First-principles data

With vdW-DF3-opt1, we obtain for the (010) surface of BeZn3SeTe3 (Cm) (10.3 Å film) an electron affinity (EA) of 3.75 eV.
With DFT (PBEsol), we obtain for the (11-20) facet of ordered ZnSe0.6Te0.4 (R3m, no. 160) (4.1 Å slab) an electron affinity (EA) of 3.19 eV.
Calculations on an isolated sheet of ordered Sb2Se1.5Te1.5 with hybrid DFT (HSE06) (remark: doubtful) yield an electron affinity (EA) of 4.55 eV.
Calculations on the (101) facet of Cu2ZnI4 (I-42m, no. 121) (10.6 Å slab) with r²SCAN+D3(BJ)-ATM yield an electron affinity (EA) of 2.86 eV.
Calculations on the (100) facet of Cs2AuBr7 (I4/mmm, no. 139) (15.9 Å slab) with DFT (PBEsol) yield an electron affinity (EA) of 5.13 eV.
With HSEsol, we obtain for the (110) surface of CaGaI3 (C2/m) (12.9 Å film) an electron affinity (EA) of 2.55 eV.
With DFT (PBEsol), we obtain for an isolated sheet of ordered GeS0.25Se0.75 an electron affinity (EA) of 3.42 eV.
With hybrid DFT (HSE06), we obtain for the (001) facet of Ag2SO3 (P21/c, no. 14) (9.4 Å slab) an electron affinity (EA) of 2.89 eV.
Calculations on the (001) facet of LaScO3 (P21/m, no. 11) (19.2 Å slab) with hybrid DFT (HSE06) yield an electron affinity (EA) of 1.37 eV.
Calculations on the (11-20) facet of In3Al2PSb4 (R3m, no. 160) (4.4 Å slab) with DFT (r2SCAN) yield an electron affinity (EA) of 3.61 eV.
With hybrid DFT (HSE06), we obtain for the (001) facet of IrNiO4 (P2/c, no. 13) (5.0 Å slab) (remark: doubtful) an electron affinity (EA) of 5.77 eV.
Calculations on the (010) facet of AuGaTe3 (P-1, no. 2) (6.4 Å slab) with hybrid DFT (HSE06) yield an electron affinity (EA) of 4.06 eV.
Calculations on the (010) facet of LiTlZnSe2 (C2/m, no. 12) (4.1 Å slab) with DFT-LDA yield an electron affinity (EA) of 2.88 eV.
Calculations on the (110) facet of vacancy-ordered double perovskite Rb2PdBr6 (10.9 Å slab) with hybrid DFT (HSE06) yield an electron affinity (EA) of 5.44 eV.
Calculations on the (001) surface of scheelite-type CsTcO4 (I41/a) (13.9 Å film) with rSCAN yield an electron affinity (EA) of 3.74 eV.
With HISS, we obtain for the (311) facet of fluorite CaF2 (9.8 Å slab) an electron affinity (EA) of 1.10 eV.